Simulation summary

When Bi substituting for Te in Te [P3121] (1 in 27) is calculated with GGA-PBE (remark: doubtful: the k-mesh, or the interpolation on it, may be too coarse), the a is 4.572 angstrom, the unit cell dimension c is 5.859 angstrom, the mean dopant–neighbour distance over the 2 closest atoms is 2.993 angstrom and the lattice volume change on a per-atom basis is -1.340 %.
When orthorhombic Cd2MnS3 (010) [Imm2] (12.1 Å slab) is calculated with GGA-PBE (remark: doubtful: it includes the strain energy of another functional's geometry), the γ_surf is 0.4 J/m².
We ran MACE-MPA-0+D3(BJ) (machine-learned potential) on a neutral Se-on-Bi antisite in BiSbSeTe2 [P-1] (30-atom cell, from the pure elements) and found that its defect formation energy is 1.3 eV.
When the neutral point defect P_{Al} (site 2 of 3) in monoclinic Ga2Al3P4As [Cm] (30-atom cell, chemical potentials of the pure elements) is calculated with GGA-PBEsol, the defect formation energy is 2.9 eV.